{"formula": "low-density amorphous InGaZnO4 (5.53 g/cm³)", "case": "Zn atom (bonded to 5 O; 3.58 Å from the defect) at an O vacancy holding one H (charge -1; as H on metal; the missing O was bonded to 2 In, 1 Ga and 1 Zn; nearest metals Zn at 1.6 Å, In at 2.0 Å, In at 2.7 Å, Ga at 3.3 Å and Zn at 3.4 Å)", "xc": "LAK on r2SCAN geometries", "remark": "such values missed their lab check; a learned potential made the glass; metals trap two of the electrons, and in HSE06 such forms are almost never as stable as charge +1; includes a lasting rearrangement of the glass", "C_Q(⁶⁷Zn) [MHz]": 13.9}
{"formula": "a-SiO2 with an OH site density of 4.1 sites/nm²", "case": "reaction Mo(CO)6 → Mo(CO)5* + CO at a full inhibitor layer of CF3COOH (bound by CF3COOH + OH* → C2O2F3* + H2O; 3.4 per nm²), 1.45 nm² cell, gas at 10 Pa", "xc": "transition-state theory on ωB97M-V//r2SCAN+rVV10", "remark": "not checked against measurements; an unconfirmed saddle; one patch of a glass that a learned potential made; the slab has a lower form; with estimated vibrations", "log10(r_net / s⁻¹) per site at 150 °C, competing reactions neglected": -11.8, "log10(r_net / s⁻¹) per site at 250 °C, competing reactions neglected": -9.7, "log10(r_net / s⁻¹) per site at 350 °C, competing reactions neglected": -8.2}